DFT results

At the DFT (r2SCAN) level, RhSn (space group P213) shows a ρ of 10.75 g/cm^3, an energy relative to competing phases of 27 meV atom⁻¹, a cohesion energy of 4.81 eV atom⁻¹ and a DOS at the Fermi level of 0.22 per eV per atom.
According to AFQMC on cohesion (against r²SCAN), ZrNF (space group R3̄m) has a ΔE_coh (AFQMC − DFT) of 0.09 eV atom⁻¹.
At the r²SCAN+DMFT at 600 K with a fixed double counting level, Mn₂CoAl intermetallic (space group F4̄3m) (double counting: fixed, bands: r2scan, kelvin: 600) shows a spectral weight on magnetic ions normalised to the total at the poorer edge of the DMFT energy gap, assigned 0 if there is no gap or a broad band sets it of 0.00 % and a site-averaged persistent magnetic moment μ_Mn in DMFT of 1.43 μ_B.
According to DFT (r2SCAN), TiCo₇ intermetallic (space group Fm3̄m) has a formation energy from the elements of -0.05 eV atom⁻¹.
At the DFT (r2SCAN) level, the (110) surface plane of scandium selenide (Sc₅Se₂) (space group C2/c) shows a specific surface energy of 1.02 J/m^2.
At the r²SCAN, harmonic level, calcium zinc oxide (Ca₄ZnO₅) (space group R3̄m) shows a r2SCAN frequency of the lowest optical mode at Γ (negative values denote imaginary frequencies) of 64 cm⁻¹, a highest zone-centre mode frequency from r²SCAN, neglecting LO–TO splitting of 565 cm⁻¹, an ω_min at cell-doubling q-points (r2SCAN, negative if imaginary) of 46 cm⁻¹, a max. imag. phonon freq. (r2SCAN, listed as negative, 0 if none) of 0 cm⁻¹, a highest phonon frequency calculated with r2SCAN of 581 cm⁻¹ and an avg. phonon freq. (DFT, r2SCAN) of 290 cm⁻¹.
According to hybrid DFT (HSE06), iron niobium telluride (FeNbTe₃) (space group P2₁/m) has a calculated minimum vertical gap between the valence and conduction bands of 0.46 eV.
According to DFT (r2SCAN), actinium iron hydride (AcFe₂H₆) (space group P6/mmm) has a B0 of 93 GPa.